We ran harmonic transition-state theory on RPBE//rev-vdW-DF2 on the reaction HCHO* → CH2* + O* on Mo(321) and found that its log10 of the forward rate constant in s⁻¹ (200 °C) is 8.8, its log10 of the forward rate constant in s⁻¹ (300 °C) is 9.6, its log10 of the forward rate constant in s⁻¹ (400 °C) is 10.1, its log10 of the backward rate constant in s⁻¹ (300 °C, per site at unit coverages) is -2.8 and its log10 of the reaction probability per collision from the gas (300 °C) is 0.0.
When the reaction RhCp(CO)2* + O* → Rh(cyclo[CCHCHCHCH])(CO)2* + OH* on Rh(211) is calculated with harmonic transition-state theory on optB88-vdW//rev-vdW-DF2 (remark: the same calculation in rev-vdW-DF2 missed its lab check on barriers; a bond is so stretched that an adsorbate may be little more than its pieces; the barrier may be far too high, as the path may not begin at the reactant's lowest pose), the log10 of the forward rate constant in s⁻¹ (200 °C, per site at unit coverages) is -2.2, the log10 of the forward rate constant in s⁻¹ (300 °C, per site at unit coverages) is 0.4 and the log10 of the forward rate constant in s⁻¹ (400 °C, per site at unit coverages) is 2.3.
We ran harmonic transition-state theory on rev-vdW-DF2 on the reaction Ru(tmm)* → Ru* + tmm* on Ru(10-11) (tmm: trimethylenemethane) (remark: this method missed its lab check on barriers; an earlier saddle may be higher) and found that its log10 of the forward rate constant in s⁻¹ (200 °C) is 9.9, its log10 of the forward rate constant in s⁻¹ (300 °C) is 10.4, its log10 of the forward rate constant in s⁻¹ (400 °C) is 10.8 and its log10 of the backward rate constant in s⁻¹ (300 °C, per site at unit coverages) is 9.3.
When the reaction between adsorbed cyclopentadienyl and an adsorbed oxygen atom on iridium (111) giving cyclo[CCHCHCHCH] and OH (both adsorbed) is calculated with harmonic transition-state theory on rev-vdW-DF2 (remark: this method missed its lab check on barriers), the log10 of the forward rate constant in s⁻¹ (200 °C, per site at unit coverages) is -3.2, the log10 of the forward rate constant in s⁻¹ (300 °C, per site at unit coverages) is -0.3, the log10 of the forward rate constant in s⁻¹ (400 °C, per site at unit coverages) is 1.8 and the log10 of the backward rate constant in s⁻¹ (300 °C, per site at unit coverages) is 6.7.
We ran harmonic transition-state theory on rev-vdW-DF2 on splitting of chemisorbed SiH₂Br into adsorbed SiH₂ and a bromine adatom on Si-terminated MoSi₂(112) with the tetragonal structure (remark: this method missed its lab check on barriers) and found that its log10 of the forward rate constant in s⁻¹ (200 °C) is 7.5, its log10 of the forward rate constant in s⁻¹ (300 °C) is 8.4, its log10 of the forward rate constant in s⁻¹ (400 °C) is 9.0 and its log10 of the backward rate constant in s⁻¹ (300 °C, per site at unit coverages) is 4.1.